Calculated properties

[DFT (r2SCAN)] Ga4NP2As in P-4m2, tetragonal, substitutional tin on the phosphorus site (Sn(P)), 1 in 8: calculated HOMO-LUMO energy gap ΔE_HL = 0.000 eV
[hybrid DFT (HSE06)] In7As5Sb2 in Cm, monoclinic, substitutional germanium on the arsenic site (Ge(As)) (site 1 of 5), 1 in 15 (remark: doubtful: the cell isn't fully relaxed): calculated HOMO-LUMO energy gap ΔE_HL = 0.000 eV
[hybrid DFT (HSE06)] CdB2GeO6 in R-3, rhombohedral, substitutional antimony on the cadmium site (Sb(Cd)), 1 in 4: calculated HOMO-LUMO energy gap ΔE_HL = 0.000 eV
[r2SCAN+rVV10] CuAsSe2 in Pnma, orthorhombic, substitutional manganese on the copper site (Mn(Cu)), 12.5% Mn (remark: doubtful: the moment doesn't fit the electron count, so bands are partly filled on this k-mesh): calculated HOMO-LUMO energy gap ΔE_HL = 0.000 eV
[r2SCAN+D3(BJ)] Fr3LuF6 in I4/m, tetragonal, neutral missing fluorine atom (v(F)) (6-fold site), 30-atom cell: calculated HOMO-LUMO energy gap ΔE_HL = 0.000 eV
[hybrid DFT (HSE06)] PdSe2 in Pbca, Be substituting for Pd, 1 in 8: calculated HOMO-LUMO energy gap ΔE_HL = 0.000 eV
[hybrid DFT (HSE06)] pyrite-type lead dioxide, substitutional magnesium on the lead site (Mg(Pb)), 12.5% Mg (remark: doubtful: the moment doesn't fit the electron count, so bands are partly filled on this k-mesh): calculated HOMO-LUMO energy gap ΔE_HL = 0.000 eV, M_tot per cell = 2.25 Bohr magnetons, maximum spin magnetic moment on a single atom = 0.319 Bohr magnetons
[DSH] Ca2FeSbO6 in P21/c, monoclinic, neutral antisite iron on the calcium sublattice (Fe(Ca)), 40-atom cell (remark: not the ground state): calculated HOMO-LUMO energy gap ΔE_HL = 3.734 eV, M_tot per cell = 24 Bohr magnetons, maximum spin magnetic moment on a single atom = 4.386 Bohr magnetons
[hybrid DFT (HSE06)] In4Ga2B2As7N in Cm, far pair: calculated HOMO-LUMO energy gap ΔE_HL = 0.000 eV
[hybrid DFT (HSE06)] chalcopyrite cadmium silicon arsenide, substitutional bismuth on the cadmium site (Bi(Cd)), 25% Bi: calculated HOMO-LUMO energy gap ΔE_HL = 0.000 eV
[hybrid DFT (HSE06)] Sn6SiGe7 in R3m, rhombohedral: calculated HOMO-LUMO energy gap ΔE_HL = 0.000 eV
[TM] GaAl3Sb4 in Amm2, orthorhombic, neutral antimony self-interstitial (Sb(i)), 32-atom cell: calculated HOMO-LUMO energy gap ΔE_HL = 0.000 eV
[DFT (PBEsol)] SnF3 in Fm-3m, Al substituting for Sn (site 2 of 2), 1 in 8: calculated HOMO-LUMO energy gap ΔE_HL = 0.000 eV
[DFT-LDA] SnGe5 in P3m1, Al substituting for Sn (site 1 of 2), 1 in 8: calculated HOMO-LUMO energy gap ΔE_HL = 0.000 eV
[rVV10] WMo3S2Te6 in Cm, monoclinic, neutral missing tellurium atom (v(Te)) (site 1 of 6), 24-atom cell: calculated HOMO-LUMO energy gap ΔE_HL = 0.000 eV
[hybrid DFT (HSE06)] AgCuIn2Sn2S8 in Imm2, orthorhombic, neutral antisite tin on the sulfur sublattice (Sn(S)) (next to 1 Cu, 1 In and 2 Sn), 28-atom cell: calculated HOMO-LUMO energy gap ΔE_HL = 0.000 eV